Simulation summary

## C14H18Cl2N2O2 (space group P-1, #2)
r2SCAN+rVV10 results
field gradient Vzz (O): 17.2 ×10²¹ V/m²
field gradient's asymmetry (O): 0.68
quadrupole coupling size (O): 10.7 MHz
highest NQR line (O): 2.98 MHz
field gradient Vzz (N): 2.63 ×10²¹ V/m²
field gradient's asymmetry (N): 0.23

## ScRh2Sn (space group I4/mmm)
DFT-r2SCAN results
field gradient Vzz (Sn): -1.14 ×10²¹ V/m²
field gradient's asymmetry (Sn): 0.00